Calculated properties

compound & symmetry & method & result \\
\hline
NpO2Br2 & I4/mmm & r2SCAN+rVV10 shifted to the HSE06 gap & refractive index n (λ → ∞) 2.36; electronic part of the relative permittivity (εel) 5.58; refractive index n (λ = 589 nm) 2.88; birefringence in the long-wavelength limit 0.554; optical birefringence at 589 nm 1.125; absorption threshold for vertical transitions at α = 1 μm⁻¹ 2.27 eV \\
Al(SeH)Se & Pm & r2SCAN+rVV10 shifted to the HSE06 gap & refractive index n (λ → ∞) 2.21; electronic part of the relative permittivity (εel) 4.89; refractive index n (λ = 589 nm) 2.30; birefringence in the long-wavelength limit 0.069; optical birefringence at 589 nm 0.088; Abbe no. 19 \\
orthorhombic Na2Fe(HPO3)2 & Pnma & r2SCAN+U shifted to the HSE06 gap & refractive index n (λ → ∞) 1.62; electronic part of the relative permittivity (εel) 2.62; refractive index n (λ = 589 nm) 1.64; birefringence in the long-wavelength limit 0.002; optical birefringence at 589 nm 0.002; Abbe no. 56 \\
tetragonal NaCu2AsS4 & I-42m & r2SCAN shifted to the HSE06 gap & refractive index n (λ → ∞) 2.68; electronic part of the relative permittivity (εel) 7.18; refractive index n (λ = 589 nm) 3.36; birefringence in the long-wavelength limit 0.036; optical birefringence at 589 nm 0.020; absorption threshold for vertical transitions at α = 1 μm⁻¹ 2.04 eV \\